With r2SCAN+rVV10, we obtain for C15 ZrCr2 [Fd-3m] (remark: in the listed cell's axes, as a mean over any domains of the calculated I4_1/amd structure) a c11 of 152 GPa, a c12 of 34.1 GPa, a c13 of 34.1 GPa, a c33 of 152 GPa, a c44 of 60.0 GPa and a c66 of 60.0 GPa.